Simulation summary

We ran RPA@r2SCAN on CaNiSi2 (space group R-3m, rhombohedral) and found that its energy relative to the Cmcm structure is 33.02 meV/atom.